DFT results

CaGe₂Mg₅O₂ in Imm2 by TPSS (remark: doubtful: it includes the strain energy of another functional's geometry) -> energy of mixing from Ca3GeO and Mg3GeO in the Imma structure 24.18 meV/atom